{"formula": "B2 ThSe (110) surface", "case": "t_film = 5.1 Å", "xc": "PET-MAD-S 1.6 (machine-learned potential)", "γ_surf [J/m^2]": 0.80}
{"formula": "Ir1 Ru1 Sc1 Zr1 (110) surface", "sg": "F-43m", "case": "t_film = 9.1 Å", "xc": "HSE06", "remark": "doubtful: it includes the strain energy of another functional's geometry", "γ_surf [J/m^2]": 2.35}
{"formula": "Nb1 Rh1 (010) surface", "sg": "P2_1/m", "case": "t_film = 9.1 Å", "xc": "r²SCAN", "γ_surf [J/m^2]": 2.44}
{"formula": "Bi1 La1 Pt1 (11-20) surface", "sg": "P6_3mc", "case": "t_film = 7.1 Å", "xc": "PBEsol", "γ_surf [J/m^2]": 1.04}